DFT (r2SCAN) gives Ba2AuO2F in R-3m an enthalpy of formation of -2.6 eV/atom.
DFT (r2SCAN) gives TaRhPt in P63/mmc a product of resistivity and electron mean free path along the c direction of 26.22 10⁻¹⁶ Ω m².
MGGAC gives LiLaNCl in R3m (remark: doubtful) a directionally averaged hole effective mass (harmonic mean) of 1.350 m₀.
hybrid DFT (HSE06) predicts that Sr2CdBi2 in Cmc21 (on the lattice of Sr2CdSb2) has a lowest Γ-point phonon frequency excluding acoustic modes (imaginary reported as negative) of 41.48 1/cm.
r²SCAN+D3(BJ) predicts that MgAu2O4 in I41/a has a directionally averaged hole effective mass (harmonic mean) of 0.880 m₀.
DFT (r2SCAN) predicts that BeZnTeSe in P1 has a mean high-frequency relative permittivity of 6.737 and a mean long-wavelength refractive index of 2.596.
DFT (PBEsol) predicts that Mg2Pb2SnS5 in R3m has a B0 of 66 GPa.
MACE-MPA-0 (machine-learned potential) gives Ge5C3 in R3m (remark: without LO-TO splitting) a maximum zone-center phonon frequency (no LO-TO splitting) of 588 1/cm.
DFT (r2SCAN) predicts that Y3Au2Zn in P4/mmm has a D(E) averaged from about 0.4 eV below to about 0.4 eV above EF of 0.612 states/eV per atom.
DFT (PBEsol) predicts that CoIrGe2 in Pmc21 has a volume of 14 Å3/atom.
r²SCAN+D3(BJ) gives SnPt2S2Se4 in C2/m (remark: without LO-TO splitting) a maximum zone-center phonon frequency (no LO-TO splitting) of 302 1/cm.
DFT (r2SCAN) predicts that Y3ScO in Pm-3m has a λ of 0.841 and an electron mean free path (EMFP) at room temperature of 1.666 nm.
DFT (r2SCAN) predicts that Ba2Ag5BiSe3S3 in Cm has a mean high-frequency relative permittivity of 8.184 and a mean long-wavelength refractive index of 2.861.
In experiments on unstrained ZnSiP2 (I-42d), the static permittivity is 11.2. r²SCAN+D3(BJ)-ATM predicts that chalcopyrite-type ZnSiP2 (under uniaxial strain of -3% in the [110] direction) has a static relative permittivity of 11.
SevenNet-l3i5 (machine-learned potential) predicts that AlB4N5 in I-4m2 has a volume of 7 Å3/atom.
DFT (PBEsol) predicts that YInSe2 in R3m (remark: doubtful: it relaxed to a cell whose proportions differ from the given one's by over 8%) has a lowest Γ-point phonon frequency excluding acoustic modes (imaginary reported as negative) of 48.63 1/cm.